Calculated properties

compound, symmetry, theory, result, lab value
AgCd₂AlSe₄, Pmn2₁, DFT-r2SCAN, density ρ 5.25 g/cc; energy above the convex hull of competing phases -1 meV atom⁻¹; cohesive energy 3.09 eV/atom, -
MgCoPt₆O₁₂, Pmmm, r2SCAN+U, density ρ 10.73 g/cc; energy above the convex hull of competing phases 0 meV atom⁻¹, -
AgAu5Si, P4/mmm, r2SCAN+D4, density ρ 15.31 g/cc; energy above the convex hull of competing phases 6 meV atom⁻¹; total density of states (TDOS) at EF 0.28 per eV per atom, -
manganese tellurite, Pnma, r2SCAN+U, density ρ 5.83 g/cc; energy above the convex hull of competing phases 38 meV atom⁻¹, -
Mn2TiS4, Cm, DFT-r2SCAN, density ρ 3.71 g/cc; energy above the convex hull of competing phases 45 meV atom⁻¹; cohesive energy 4.52 eV/atom; total density of states (TDOS) at EF 0.12 per eV per atom, -
CsGdMo₂O₈, Pccm, r2SCAN+U, density ρ 5.13 g/cc; energy above the convex hull of competing phases -41 meV atom⁻¹, -
Ti5Os, C2/m, DFT-r2SCAN, density ρ 7.34 g/cc; energy above the convex hull of competing phases 2 meV atom⁻¹; cohesive energy 5.55 eV/atom; total density of states (TDOS) at EF 0.89 per eV per atom, -
In3Sb2Te, Immm, r2SCAN+rVV10, density ρ 7.02 g/cc; energy above the convex hull of competing phases 88 meV atom⁻¹; cohesive energy 2.86 eV/atom; total density of states (TDOS) at EF 0.38 per eV per atom, -
Ti₂AlC MAX phase, P6₃/mmc, DFT-r2SCAN, density ρ 4.02 g/cc; energy above the convex hull of competing phases -12 meV atom⁻¹; total density of states (TDOS) at EF 0.32 per eV per atom, density 4.11 g/cm³ (theoretical density from lattice parameters)
Ba3Pd2Hg3, Cmcm, DFT-r2SCAN, density ρ 8.47 g/cc; energy above the convex hull of competing phases 6 meV atom⁻¹; cohesive energy 2.58 eV/atom; total density of states (TDOS) at EF 0.59 per eV per atom, -
MnAl₃, I4/mmm, DFT-r2SCAN, density ρ 3.94 g/cc; energy above the convex hull of competing phases 2 meV atom⁻¹; cohesive energy 3.73 eV/atom; total density of states (TDOS) at EF 0.39 per eV per atom, MnAl3 (phase not stated): density 3.896 g/cm³ (X-ray)
V₂Ru₃Si, Cmmm, DFT-r2SCAN, density ρ 9.20 g/cc; energy above the convex hull of competing phases 23 meV atom⁻¹; cohesive energy 6.00 eV/atom; total density of states (TDOS) at EF 0.53 per eV per atom, -